Calculations on MoO2Cl2 adsorbed on a full inhibitor layer of ethanethiol (bound by EtSH → C2H5S* + ½ H2; 5.9 per nm²) on clean (110) surface of molybdenum (A = 1.54 nm², P = 10 Pa) with transition-state theory on optB88-vdW//r2SCAN+rVV10 (remark: not checked against measurements; it binds more strongly between the inhibitors; the adsorbed precursor is ionized, so this holds only at about one per cell; with estimated vibrations) yield a lg θeq for molecular adsorption at 400 °C, with no reactions considered of -4.0.
Calculations on one B atom replacing one Si atom 0.4 Å under the Si-terminated (021) face of ZrSi2 (axes c < a < b, B relaxes off the site) with r2SCAN+rVV10 on rescaled rev-vdW-DF2 geometries (remark: the same calculation in rev-vdW-DF2 missed its lab check on pure metals) yield a substitutional impurity formation energy (μ_B set by gaseous BH3 minus 3/2 H2, μ_Si by bulk solid Si) of 0.25 eV and an energy change on moving the impurity to this site from an equivalent site 5.3 Å below the surface of -0.65 eV.
Calculations on Al3Sc (Pm-3m, cubic) (at stoichiometry) with r2SCAN + transition-state theory with r2SCAN vibrations (remark: this method missed its lab check on diffusion in compounds; a lower path may exist) yield a diffusion activation energy Q of Sc for net transport, not tracer diffusion, at 300 °C of 4.14 eV, a log10 D_Sc (cm²/s) at 100 °C, net transport, not tracer of -55.2, a log10 D_Sc (cm²/s) at 300 °C, net transport, not tracer of -35.7, a log10 D_Sc (cm²/s) at 400 °C, net transport, not tracer of -30.2, a frequency factor D0 for net Sc transport (not the tracer value) of 6 cm²/s and a Va of D_Sc (net-transport diffusivity, not tracer) of 1.42 atomic volumes.
With DFT-HSE06, we obtain for LaRu2Ge2 (I4/mmm, tetragonal) (r²SCAN geometry) a Sharvin conductance per unit area through the (001) plane of 0.569 ×10¹⁵ S/m², a Sharvin conductance per unit area through the (100) plane of 0.310 ×10¹⁵ S/m², a Sharvin conductance per unit area through the (110) plane of 0.332 ×10¹⁵ S/m², a Sharvin conductance per unit area through the (101) plane of 0.368 ×10¹⁵ S/m² and a Sharvin conductance per unit area through the (111) plane of 0.340 ×10¹⁵ S/m².
With HSE06 ΔSCF, we obtain for a C atom (bonded to 1 F at 1.43 Å and 3 Si at 1.89 to 1.91 Å; bonded to the added F; 0.7 Å into the 4H-SiC from the interface at the C face (000-1) of 4H-SiC) at a C dangling bond (backed by three Si) with added F (charge 0; at the interface at the C face (000-1) of 4H-SiC) in a stack of SiO2 on the polar faces of 4H-SiC (model 3) (remark: atoms' shifts narrowly missed their lab check; one small model of the interface) a C 1s BE shift vs. the same atom without the defect of 1.79 eV.
With DFT-r2SCAN, we obtain for an O atom (bonded to 3 In and 1 Zn; 3.32 Å from the defect) at interstitial H (charge +1; as a hydroxyl; nearest metals Zn at 2.2 Å, Ga at 2.5 Å, In at 2.7 Å, In at 2.7 Å and In at 2.7 Å) in amorphous multicomponent oxide with In, Ga and Zn cations in a mole ratio of 5:1:3 (remark: such values missed their lab check; a learned potential made the glass; the structure isn't a minimum in HSE06) an electric quadrupole coupling constant C_Q of the O-17 nucleus of 1.99 MHz and a quadrupolar asymmetry of 0.71.
With DFT-HSE06, we obtain for interstitial oxygen in amorphous InGaZnO4 quenched at 270 K/ps (electron chemical potential at the CBM, ½O2 as the reservoir) (remark: a learned potential made the glass; not checked against measurements, and a related check on crystals missed) a standard deviation of the formation energy over sites, charge state 0 of 0.21 eV and a standard deviation of the formation energy over sites, charge state -2 of 0.37 eV.
With r2SCAN+rVV10, we obtain for the reaction Al-O + H2S → Al-SH + H-O of one molecule with one Al-O bond in Al2O3 in the amorphous state (with the unreacted molecule adjacent to a single typical 1.82 Å bond, target Al 5-fold coordinated by O, leaving O 3-fold by Al at 118° and 132° to the bond) (remark: a learned potential made the glass; other bonds change too) an attacked-Al Bader charge of 2.51 e, a Bader charge on the leaving O atom of -1.63 e, a q_Bader(S of the molecule) of -0.07 e and a net Bader charge on the transferring H of 0.04 e.